Computed values

| compound | symmetry | theory | shear modulus (Hill average) [GPa] | Young's modulus (Hill average) [GPa] |
|---|---|---|---|---|
| Ba2PbSnO6 | P4/mmm | SevenNet-0 (machine-learned potential) | 68.94 | 172.4 |